{"formula": "P_Ni at the NiAl(110)/α-quartz SiO2(0001) coincidence interface with O-terminated SiO2", "case": "most stable site, solute coverage 1 atom per 1.74 nm², 15:8 coincidence cell, 30° rotation, SiO2 strained 2.9% and 0.8%", "xc": "DFT (r2SCAN)", "remark": "an idealized interface, with no sites tried inside the SiO2; the partner has distorted", "nearest Ni neighbour distance from the P solute [Å]": 2.29, "nearest Al neighbour distance from the P solute [Å]": 2.69, "net Bader charge of the P solute [e]": -0.78, "Voronoi volume of the P solute [Å3]": 15.0}